| compound | symmetry | case | expt. | theory | remark | result |
|---|---|---|---|---|---|---|
| Ag₄MgCaSe₈ | I-4 | - | - | PBEsol | doubtful: the average over energy may be far from the value at the Fermi level itself, and can even change the other way | electronic density of states near the Fermi level (within about 0.4 eV) 0.303 states/eV per atom |
| GeSi7 | Cm | -2.4% biaxial strain in the (001) plane, other dimensions held | - | Tersoff (force field) | - | lowest Γ-point phonon frequency excluding acoustic modes (imaginary reported as negative) 138.6 cm^-1 |
| Hg2Zn2Se3Te | Pm | - | - | Stillinger-Weber (force field) | - | G_H 23.55 GPa; polycrystalline Young's modulus (Hill) 62.34 GPa; Poisson's ratio (Voigt–Reuss–Hill average) 0.324; speed of sound (longitudinal, polycrystalline) 3.606 km s⁻¹; isotropic aggregate V_S 1.840 km s⁻¹; Debye temperature from elastic wave velocities 205.2 K |
| CuAu₂SbSe₄ | I-42m | - | - | PBEsol | without LO-TO splitting | highest optical phonon frequency at Γ 199 cm^-1 |
| TiAl₂CaO₆ | R3 | - | - | r2SCAN+D3(BJ)-ATM | doubtful: it includes the strain energy of another functional's geometry | formation energy per atom -3.32 eV/atom |
| AlIr₂HfSr | I-4m2 | - | - | LAK | - | electronic density of states near the Fermi level (within about 0.2 eV) 0.522 states/eV per atom |
| HfLa₂MgO₆ | C2/m | - | - | MS1 | - | formation energy per atom -3.51 eV/atom |
| MgZnO2 | Pmmn | +1% biaxial strain in the (100) plane | Mg0.5Zn0.5O (alloy): band gap 4.5 eV (film, metastable solid solution) | optB88-vdW | - | computed bandgap 2.33 eV |
| Cd₃Ni₂Zr | P6/mmm | - | - | PBEsol | - | formation energy per atom 0.07 eV/atom |
| Ta2NbWMo2 | Cmmm | - | - | PBEsol | - | bulk resistivity at room temperature 4.5 micro-ohm cm |
| RuCo₂Si₂ | I4/mmm | (001)-plane biaxial strain: +2% | - | r2SCAN | - | electronic density of states near the Fermi level (within about 0.2 eV) 0.514 states/eV per atom; DOS spin polarization near E_F -64.85 %; largest atomic spin magnetic moment 1.364 μ_B; E_strained − E_unstrained -26.06 meV atom⁻¹; direction-averaged in-plane stress σ_ip (positive for tension) 1.226 GPa |
| TlAlK₂Te₄ | I-42m | - | - | PBEsol+D3(BJ) | - | highest zone-center phonon frequency of the computed cell 294.2 cm^-1; mixing energy relative to KTlTe₂ and KAlTe₂ in the I4/mcm structure 8.716 meV atom⁻¹ |
| GeF₄ | I-43m | under 4 GPa pressure | - | DD-RSH-CAM | - | computed bandgap 12.93 eV |
| Al₃Ir₂La | P6/mmm | - | - | r2SCAN | - | ρλ product along [001] 7.462 10⁻¹⁶ Ω m² |
| Zn4InGaO7 | P63/mmc | -2.4% biaxial strain in the (11-20) plane | - | PBEsol | doubtful | static relative permittivity 11.1 |
| ordered Y₂Se₂.₅S₀.₅ | P-1 | - | - | PBEsol | - | one-third of the trace of the high-frequency dielectric tensor 7.788; directionally averaged long-wavelength refractive index 2.791 |
| PtNiRu₂O₈ | Immm | - | - | r2SCAN | - | cell volume per atom 10.3 A^3/atom |
| B₂NP | P-4m2 | (110)-plane biaxial strain: +2.4% | - | HSE06 | - | computed direct gap E_g,dir 2.223 eV |
| Mo₂CuYO₈ | P-1 | - | - | PBEsol | - | K_0 86 GPa |
| Lu₂YK₃Te₆ | C2/m | - | - | PBEsol | - | cell volume per atom 33.5 A^3/atom |
| BeCsAs | C2/m | - | - | PET-MAD-S 1.6 (machine-learned potential) | - | lowest Γ-point phonon frequency excluding acoustic modes (imaginary reported as negative) 33.60 cm^-1 |
| CrSi₂ | I4/mmm | - | CrSi2 (P6222): formation enthalpy -23.1 kcal/mol (298 K) | HSE06 | - | formation energy per atom -0.10 eV/atom |
| Al2Tl2SSe3 | P3m1 | -3% biaxial strain in the (0001) plane | - | LDA | - | cell volume per atom 21.0 A^3/atom |
| CdV2O4 | Fd-3m | - | - | PBEsol | not the ground state | lowest Γ-point phonon frequency excluding acoustic modes (imaginary reported as negative) -124.4 cm^-1 |